Formula  Symmetry  Functional  Result
Be26FeSe27  F-43m  r²SCAN  crystallographic density Dx 4.27 g cm⁻³; energy above the lowest-energy combination of other phases 13 meV per atom; crystal binding energy relative to isolated atoms 4.09 eV per atom
Mg16Sn15AsO48  R3  r2SCANh  crystallographic density Dx 5.61 g cm⁻³; energy above the lowest-energy combination of other phases 38 meV per atom
Pr2Ni2In  P4/mbm  r²SCAN  crystallographic density Dx 7.76 g cm⁻³; energy above the lowest-energy combination of other phases 25 meV per atom; electronic DOS g(EF) 0.65 per eV per atom
Ba6Ru3O14  P3  r²SCAN  crystallographic density Dx 5.43 g cm⁻³; energy above the lowest-energy combination of other phases 99 meV per atom; crystal binding energy relative to isolated atoms 5.22 eV per atom; electronic DOS g(EF) 0.39 per eV per atom